Calculated properties

ωB97M-V//ωB97X-D3(BJ) gives the gas-phase dissociation Si(NH2)(OMe)⁺ → Si(OMe) + NH2⁺ (remark: not checked against measurements) a dissociation energy at 0 K of 7.24 eV.

ωB97M-V//ωB97X-D3(BJ) predicts that the neutral loss of F from rearranged gaseous InF3(CO)⁺ yielding the fragment ion InF2(CO)⁺ (remark: not checked against measurements) has a dissociation energy at 0 K of 1.14 eV.

ωB97M-V//ωB97X-D3(BJ) predicts that the gas-phase dissociation AcOtBu⁻ (in loosely held pieces) → tBu⁻ + OAc (parent molecule: tert-butyl acetate) (remark: not checked against measurements; the ion is at best metastable) has a dissociation energy at 0 K of 3.72 eV.

ωB97M-V//ωB97X-D3(BJ) predicts that the reaction NH2Br⁺(g) → NHBr⁺(g) + H(g) (remark: not checked against measurements; a ground state's spin is unsure) has a dissociation energy at 0 K of 4.80 eV.

ωB97M-V//ωB97X-D3(BJ) gives the gas-phase dissociation SiCl3(OSiMe3)⁻ → SiCl3⁻ + OSiMe3 (remark: not checked against measurements) a dissociation energy at 0 K of 3.22 eV.

ωB97M-V//ωB97X-D3(BJ) predicts that loss of OH⁺ from gaseous CuCl(OH)⁺ to leave neutral CuCl (remark: not checked against measurements; the double hybrid and the other functionals disagree; unsure, as CCSD(T) disagrees; a ground state's spin is unsure) has a dissociation energy at 0 K of 4.72 eV.

ωB97M-V//ωB97X-D3(BJ) predicts that Ge(SiH3)2⁻(g) → Ge(SiH3)⁻(g) + SiH3(g) (remark: not checked against measurements) has a dissociation energy at 0 K of 2.86 eV.

ωB97M-V//ωB97X-D3(BJ) gives SiF3(OH)⁻(g) → SiF3⁻(g) + OH(g) (remark: not checked against measurements; the ion is at best metastable) a dissociation energy at 0 K of 2.76 eV.

ωB97M-V//ωB97X-D3(BJ) predicts that loss of OH⁺ from gaseous As(OH)2⁺ to leave neutral As(OH) (remark: not checked against measurements) has a dissociation energy at 0 K of 9.06 eV.

ωB97M-V//ωB97X-D3(BJ) predicts that gas-phase bond cleavage of the PbF cation yielding Pb + F⁺ (remark: not checked against measurements; an atom's spin-orbit lowering may be too small) has a dissociation energy at 0 K of 14.03 eV.

ωB97M-V//ωB97X-D3(BJ) predicts that the gas-phase dissociation Si(iBu)Cl2⁺ → Si(iBu)Cl⁺ + Cl (remark: not checked against measurements) has a dissociation energy at 0 K of 4.60 eV.

ωB97M-V//ωB97X-D3(BJ) predicts that the neutral loss of O from rearranged gaseous TeO2Cl⁺ yielding the fragment ion TeOCl⁺ (remark: not checked against measurements) has a dissociation energy at 0 K of 2.08 eV.

ωB97M-V//ωB97X-D3(BJ) gives the gas-phase dissociation Hthd⁻ → (CH3)3CC(OH)CHCO + tBu⁻ (parent molecule: 2,2,6,6-tetramethyl-3,5-heptanedione (enol)) (remark: not checked against measurements; more diffuse functions might bind the anion more; the ion is at best metastable; a dipole-bound anion wouldn't show in this basis) a dissociation energy at 0 K of 3.72 eV.

ωB97M-V//ωB97X-D3(BJ) gives the reaction GaOBr⁺(g) → GaO⁺(g) + Br(g) (remark: not checked against measurements; unsure, as CCSD(T) disagrees) a dissociation energy at 0 K of 2.99 eV.

ωB97M-V//ωB97X-D3(BJ) predicts that the gas-phase reaction CoOF2⁻ → CoOF + F⁻ (remark: not checked against measurements) has a dissociation energy at 0 K of 3.65 eV.

ωB97M-V//ωB97X-D3(BJ) predicts that F⁺ elimination from WOF4(AsH3)⁺ in vacuum to yield WOF3(AsH3) (remark: not checked against measurements) has a dissociation energy at 0 K of 12.78 eV.